DFT results

Formula, Space group, Theory, Result
Mn2Sr2O5, No. 55, r²SCAN+U, electron effective mass me* along the c direction 0.59 m₀; electron m* (∥ b) 4.6 m₀; electron mass parallel to the a-axis 5.0 m₀
C10H8Br2N2Pb, No. 15, r²SCAN+rVV10 shifted to the HSE06 gap, refractive index at 589 nm at 37° to the c axis 1.82; real part of the refractive index for E ∥ b at 589 nm 1.98; refractive index n at 50° from [100] (λ = 589 nm) 2.20
AuMo2Hf3, No. 123, r²SCAN, B0 162 GPa
AlMnCrW, No. 216, r²SCAN, shortest Cr–Al distance 2.57 Å; shortest W–Mn distance 2.57 Å
K2ThSe3, C2/m, r²SCAN+rVV10 shifted to the HSE06 gap, "E_onset (direct absorption, α = 1/μm) 3.65 eV; theoretical absorption onset energy minus bandgap 0.17 eV; E_onset (direct absorption, α = 10/μm) 3.82 eV; direct optical absorption coefficient α at λ = 589 nm 0.00 per μm; limiting efficiency of a 0.5-micrometre-thick solar cell based on the direct absorption spectrum 0.8 %"
CaYMn2O6, Pmc21, r²SCAN+U, B0 186 GPa
RhCoSe4, No. 10, r²SCAN+rVV10, mean atomic volume 18.5 Å³/atom
NiNb3Si3, No. 12, r²SCAN, formation enthalpy -0.69 eV/atom
C12S2Cl10, No. 15, r²SCAN+rVV10, E_above_hull 123 meV/atom; cohesive energy 4.71 eV/atom; density ρ 2.19 g/cm3
Ba2SiAs2, P21/c, r²SCAN+rVV10, DOS effective mass md* of the conduction band 0.78 m₀; electron effective density of states (Nc) at 300 K 1.7e+19 per cm³; energy of the next conduction band above the lowest one 0.30 eV; effective mass of a hole (m*h) 0.65 m₀; density of states effective mass of holes 0.60 m₀; VB effective density of states at 300 K 1.2e+19 per cm³
Cs2TlTiBr6, P-1, r²SCAN+U+rVV10, formation enthalpy -1.61 eV/atom
Al3CoZr2, No. 166, r²SCAN, d ln μ/d ln V of the magnetic moment μ 1.39; bulk modulus 125 GPa